r2SCAN predicts that oxygen vacancy with incorporated hydrogen near the interface between amorphous SiO$_{2}$ and the amorphous InGaZnO$_{4}$ beneath it (5.6 Å into the amorphous SiO2 from interface 1) (remark: one site in one model; a metastable level in HSE06; the passivant doesn't stay bonded at the defect; its depth differs with its charge; the same calculation in HSE06 missed its lab check) has a transition level above valence band of amorphous InGaZnO4 (+2/+1) of 0.14 eV. HISS predicts that an O vacancy with added H near the interface of amorphous Al2O3 on amorphous InGaZnO4 (1.2 Å into the amorphous Al2O3 from interface 1) (remark: one site in one model; a metastable level in HSE06; the passivant doesn't stay bonded at the defect; includes a wider rearrangement of the stack; the same calculation in HSE06 missed its lab check) has a transition level above valence band of amorphous InGaZnO4 (+2/+1) of 2.49 eV.